individual Ti adatom at the Os(0001) B-step with triangular microfacets by transition-state theory on r2SCAN+rVV10 (remark: this method missed its lab check on barriers; the prefactor is assumed, and may be tenfold off) => exchange-mediated step-descent rate per path, 25 °C 4.1e-11 s⁻¹, exchange-mediated step-descent rate per path, 100 °C 1.7e-06 s⁻¹, exchange-mediated step-descent rate per path, 250 °C 0.30 s⁻¹, exchange-mediated step-descent rate per path, 400 °C 240 s⁻¹
a single Hf adatom at a close-packed step of V(110) by transition-state theory on PBEsol (remark: the same calculation in r2SCAN+rVV10 missed its lab check on barriers; the prefactor is assumed, and may be tenfold off) => exchange-mediated step-descent rate per path, 25 °C 1.5e+07 s⁻¹, exchange-mediated step-descent rate per path, 100 °C 1.5e+08 s⁻¹, exchange-mediated step-descent rate per path, 250 °C 2.1e+09 s⁻¹, exchange-mediated step-descent rate per path, 400 °C 8.7e+09 s⁻¹
a single Ti adatom at a B step (with a triangular microfacet) of Ir(111) by transition-state theory on RPBE with r2SCAN+rVV10's prefactor (remark: the same calculation in r2SCAN+rVV10 missed its lab check on barriers; the prefactor is assumed, and may be tenfold off) => exchange-mediated step-descent rate per path, 25 °C 10 s⁻¹, exchange-mediated step-descent rate per path, 100 °C 2100 s⁻¹, exchange-mediated step-descent rate per path, 250 °C 940000 s⁻¹, exchange-mediated step-descent rate per path, 400 °C 2.8e+07 s⁻¹
a single Mn adatom at an A step (with a square microfacet) of Re(0001) by transition-state theory on RPBE with r2SCAN+rVV10's prefactor (remark: the same calculation in r2SCAN+rVV10 missed its lab check on barriers; functionals disagree on its spin; the prefactor is assumed, and may be tenfold off) => exchange-mediated step-descent rate per path, 25 °C 0.33 s⁻¹, exchange-mediated step-descent rate per path, 100 °C 120 s⁻¹, exchange-mediated step-descent rate per path, 250 °C 90000 s⁻¹, exchange-mediated step-descent rate per path, 400 °C 3.6e+06 s⁻¹